Q: What does LAK on r²SCAN geometries give for an In atom (bonded to 5 O at 2.01 to 2.27 Å) in amorphous InGaZnO4 of low density (5.53 g/cm³) (defect-free, quenched sample 5) (remark: such values missed their lab check, which had only other elements; a learned potential made the glass)?
A: The quadrupole coupling constant C_Q of ¹¹⁵In is -252 MHz.

Task: estimate the HSE06 on r²SCAN geometries result for an In atom (bonded to 6 O; 3.26 Å from the defect) at interstitial H (charge -1; as H on metal; nearest metals In at 1.8 Å, In at 2.0 Å, In at 2.8 Å, In at 3.2 Å and In at 3.3 Å) in amorphous In2O3 (remark: such values missed their lab check, which had only other elements; a learned potential made the glass; usually not the lowest form at this charge).
Answer: quadrupole coupling constant C_Q of ¹¹⁵In 212 MHz

Task: estimate the HSE06 on r²SCAN geometries result for an In atom (bonded to 6 O; 3.36 Å from the defect) at an O vacancy holding one H (charge +1; as H on metal; the missing O was bonded to 1 In and 2 Ga; nearest metals Ga at 2.1 Å, In at 2.3 Å, Ga at 2.7 Å, Ga at 3.3 Å and In at 3.5 Å) in In-Ga-O in the amorphous phase (In:Ga at. ratio 3:1) (remark: such values missed their lab check, which had only other elements; a learned potential made the glass).
Answer: quadrupole coupling constant C_Q of ¹¹⁵In 191 MHz